Simulation summary

| formula | case | functional | remark | result |
|---|---|---|---|---|
| free-standing Hf0.5Zr0.5O2 slab (parent phase: polar orthorhombic Pca21, orientation: (001), cation layers: 3) | c-axis polarization, plane-by-plane Hf/Zr alternation, 1 extra F⁻ on the + surface and as many F in place of O on the − surface per 26 Å² cell | r²SCAN+rVV10 | not checked against measurements | average bond length d_avg of F coordinated to 2 metal atoms at the surface with negative polarization charge 2.16 Å; mean Bader charge on F atoms coordinated to 2 cations on the negatively poled surface -0.76 e; average bond length d_avg of O coordinated to 2 metal atoms at the surface with negative polarization charge 1.99 Å; mean Bader charge on O atoms coordinated to 2 cations on the negatively poled surface -1.20 e; average bond length d_avg of O coordinated to 3 metal atoms at the surface with negative polarization charge 2.16 Å; mean Bader charge on O atoms coordinated to 3 cations on the negatively poled surface -1.34 e |
| free-standing ZrO2 slab (parent phase: polar orthorhombic Pca21, orientation: (101), cation layers: 8) | polar axis [001], positive face: F⁻ added, negative face: O → F, 2 each per 37 Å² | r²SCAN+rVV10 | not checked against measurements | average bond length d_avg of F coordinated to 2 metal atoms at the surface with negative polarization charge 2.22 Å; mean Bader charge on F atoms coordinated to 2 cations on the negatively poled surface -0.79 e; average bond length d_avg of O coordinated to 3 metal atoms at the surface with negative polarization charge 2.16 Å; mean Bader charge on O atoms coordinated to 3 cations on the negatively poled surface -1.30 e |
| a free-standing (010) film of 6 cation layers cut from monoclinic (P21/c) HfO2 | with 1 × (O replaced by 2 F) on each face per 26 Å² cell | r²SCAN+rVV10 | not checked against measurements | average surface M–F_2c bond length 2.11 Å; mean net Bader charge of surface F coordinated to 2 metal atoms -0.74 e; average surface M–O_2c bond length 1.97 Å; mean net Bader charge of surface O coordinated to 2 metal atoms -1.19 e; average surface M–O_3c bond length 2.14 Å; mean net Bader charge of surface O coordinated to 3 metal atoms -1.32 e |